Computed values

compound, symmetry, case, method, result
KYBeF6, P21/m, at 300 K, DFT-r2SCAN, "phonon thermal conductivity (κph) 1.4 W/m-K; lattice thermal conductivity without isotope scattering 1.4 W/m-K; phonon thermal diffusivity 0.55 mm²/s; anharmonic linewidth/frequency (heat-capacity-weighted, %) 5.4"
GeVO4, I-4, at 600 K, r²SCAN+U, "phonon thermal conductivity (κph) 2.2 W/m-K; lattice thermal conductivity without isotope scattering 2.2 W/m-K; lattice thermal conductivity κL for 100 nm grains 2.1 W/m-K; phonon thermal diffusivity 1.1 mm²/s; constant-volume volumetric heat capacity ρc_v 2.09 MJ/(m³ K); anharmonic linewidth/frequency (heat-capacity-weighted, %) 6.5"
ZrTa(PO4)3, R3c, at 300 K, DFT-r2SCAN, "phonon thermal conductivity (κph) 1.6 W/m-K; lattice thermal conductivity without isotope scattering 1.6 W/m-K; lattice thermal conductivity κL for 100 nm grains 1.5 W/m-K; phonon thermal diffusivity 0.86 mm²/s; anharmonic linewidth/frequency (heat-capacity-weighted, %) 3.4"
Li2C2, Immm, at 300 K, DFT-r2SCAN, κL along a 9.4 W/m-K; b-axis lattice thermal conductivity 16 W/m-K; LTC along the c-axis 9.9 W/m-K